* Hf4TiCN4 (I4/m, No. 87), neutral native N interstitial, supercell of 30 atoms: DFT (r2SCAN) maximum atomic displacement in the host lattice 0.588 Å
* Ta4MoRuC2N4 (Cm, No. 8): hybrid DFT (HSE06) (remark: doubtful: it includes the strain energy of another functional's geometry) formation energy per atom -0.49 eV per atom
* Rh-Co compound Rh2Co3 (I4/mmm, No. 139): DFT-PBEsol volume per atom 11.8 Å³/atom
* niobium tin sulfide NbSn2S6 (P-31m, No. 162): HSE06+D3(BJ) calculated E_gap 0.00 eV
* TaPt4 (I4/m), (001) surface, 11.7 Å film: r²SCAN+SOC calculated E_gap 0.00 eV
* LaMnSbO6 (P312), (11-20) surface, 5.1 Å film: vdW-DF-cx largest local magnetic moment (spin contribution) 2.497 Bohr magnetons
* D019 Fe3Ga(10-10), 8.8 Å thick film: DFT-PBEsol WF 4.76 eV
* HgZn2SSe2 (P3m1, No. 156), Al at the Hg position, sublattice concentration 1/4: DFT-PBEsol energy of substitution -0.85 eV